Calculated properties

| Compound | Case | Theory | Remark | Result |
|---|---|---|---|---|
| gas-phase reaction TaEt5 + HF → TaEt4F + C2H6 | - | ωB97M(2)//PBE0-D3(BJ) | - | ΔrH(298 K) -212.3 kJ/mol |
| reaction YCl3(C2H4)(g) + e⁻ → YCl3⁺(g) + C2H4(g) + 2e⁻ | - | B2GP-PLYP-D3(BJ)//ωB97X-D3(BJ) | not checked against measurements | 0 K thermochemical threshold energy 11.47 eV |
| Al dopant on the Hf site at the 180° (010) domain wall in orthorhombic Pca2_1 HfO2 | Pbca-type wall (tetragonal X2⁻ mode changes sign, polar layers in register), net charge -1, defect at fractional position (0, 0, 0) of the nonpolar parent, wall area 53 Å² per defect | r2SCAN+rVV10 | - | shortest bond length of Al at its most favourable position at the domain wall 1.84 angstrom; Bader charge of Al at its most stable site at the domain wall 2.59 e; shortest bond length of Al in the energetically favored domain 1.84 angstrom; Bader charge on Al in the energetically favoured domain 2.59 e |
| hydrogenated amorphous silicon carbon nitride (SiCN:H) with 39 at.% H (model composition Si36N22C28H54) | one Ar atom, one amorphous cell, at the diffusion path's bottleneck, nearest atom 2.02 Å from its center in the gas-free matrix, minimum penetrant–matrix distance Ar–H 2.22 Å | r2SCAN on r2SCAN+rVV10 geometries | not checked against measurements; the glass is a bond-switching model | ETS − E_gas for permeation (TS: highest point of the easiest path through the glass, gas: free-gas reference state) 0.82 eV; diffusion activation energy ED (maximum along the most favourable pathway through the glass, measured from the most stable site) 0.71 eV |